Calculated properties

Within PBEsol, LiAg₂ (#10) is found to have a lowest optical phonon at the zone centre (negative if imaginary) of 57.32 cm⁻¹.
A N(C) center in Si₂CO₆ (#5) (on 1 of 4 sublattice sites) was studied in LDA (remark: doubtful), where its net spin moment of the cell equals 1 μB.
Within PBEsol, a (010)-oriented surface of HgP₄ (#14) (10.4 Å thick film) is found to have an electron affinity of 4.48 eV.
Ga substituting for Al in CaAl2Si2 (P-3m1) (8.33% Ga) was studied in PBEsol, where its density of states within about 0.4 eV of the Fermi level equals 0.154 states/eV per atom.
Within PBE, Lu substituting for Y in Na3CaYSe4 (P-43m) (1 in 4) is found to have a theoretical widest gap near the Fermi level of 2.441 eV and a theoretical gap between filled and empty levels of 2.441 eV.
As measured, PbTe (Fm-3m) has a band gap of 0.3 eV (298 K). Within revPBE, rock-salt lead telluride is found to have a theoretical widest gap near the Fermi level of 0.813 eV and a theoretical gap between filled and empty levels of 0.813 eV.
The (11-20) surface of hexagonal-diamond Ge (P63/mmc) (4.0 Å film, hydrogen-capped) was studied in PBEsol, where its theoretical smallest direct gap equals 2.983 eV.
A neutral V(Al) center (site 3 of 4) in ordered Ga₀.₂Al₀.₈P (#8) (30-atom supercell, referenced to the pure elements) was studied in SevenNet-l3i5+D3(BJ) (machine-learned potential), where its formation energy equals 3.90 eV.
Within PBEsol, a neutral V(Ga) center (next to 1 As, 1 P and 2 Sb) in Ga₇P₄As₂Sb (#1) (28-atom supercell, referenced to the pure elements) is found to have a formation energy of 2.28 eV.
Within r2SCAN, a B(C) center (site 3 of 3) in Nb₂Si₃C₅ (#44) (20% B substitution) is found to have a density of states within about 0.4 eV of the Fermi level of 0.346 states/eV per atom.
Within MACE-MPA-0 (machine-learned potential), KAgSiO₃ (#15) is found to have a formation energy of -1.90 eV per atom.
A neutral S(Se) center in ordered GaTe₀.₂₅Se₀.₂₅S₀.₅ (#160) (32-atom host supercell) was studied in PBE+D3(BJ), where its mean outward shift of the defect site's first shell of neighbours equals -0.035 Å and its largest shift of a host atom equals 0.035 Å.